crystal & system & method & remark & harmonic vibrational frequency [cm-1] & harmonic frequency with H replaced by D [cm-1] \\
\hline
α-cristobalite SiO2(101) with 2.4 OSiMe3 and 2.4 OH per nm² & band of the antisymmetric Si-C stretch of CH3 bonded to Si (mixed with the rock of CH3 bonded to Si; one mode per cell) at the reacting site after the step O-H* + SiMe3(NMe2) → O-SiMe3* + HNMe2, 1.6 nm² cell & r2SCAN+rVV10 & such values missed their lab check in r2SCAN+rVV10; one of several forms of this termination; the product may have lower forms & 702 & 567 \\